With HSE06 on r²SCAN geometries, we obtain for a Ga atom (bonded to 4 O at 1.81 to 1.88 Å) (the highest in coupling of 4 such) in amorphous InGaZnO4 with a low mass density of 5.24 g cm⁻³ (defect-free, quenched sample 3) (remark: such values missed their lab check; a learned potential made the glass; the sign means little, as η is near 1) a ⁷¹Ga NMR quadrupolar coupling parameter C_Q of 14.9 MHz.